Simulation summary

GeS2 (P41212) was studied in r2SCAN+rVV10, where its computed VBM–CBM gap equals 2.0 eV. In experiments on GeS2 (phase not stated), the band gap is 3.4 eV.